Within r²SCAN, a Hf3NTi(2 0 -1) slab (C2/m, #12) (remark: on (20−1), next to Hf and Ti) is found to have a ΔE‡_diss(H2O*, r²SCAN) of 0.10 eV, a transition-state (TS) energy for H2O splitting at the r2SCAN level of -1.093 eV and a final-state energy for H2O dissociation onto adjacent sites (r2SCAN) of -3.73 eV.
a Pd5SiTi(1 1 2) slab (P4/mmm, #123) was studied in r²SCAN (remark: on (112), O next to Ti, H to Pd and Ti), where its ΔE‡_diss(H2O*, r²SCAN) equals 0.39 eV and its transition-state (TS) energy for H2O splitting at the r2SCAN level equals -0.547 eV.
Within r²SCAN, a C2HfZr(10-14) slab (R-3m, #166) (remark: on (10−14), O next to Hf, H to C and Hf) is found to have a ΔE‡_diss(H2O*, r²SCAN) of 0.29 eV and a transition-state (TS) energy for H2O splitting at the r2SCAN level of -0.41 eV.
Within r²SCAN, the (001) surface of HfTiCu (P4/nmm) (remark: on the Ti side of (001), nearest to Ti) is found to have a ΔE‡_diss(H2O*, r²SCAN) of 0.11 eV and a transition-state (TS) energy for H2O splitting at the r2SCAN level of -0.664 eV.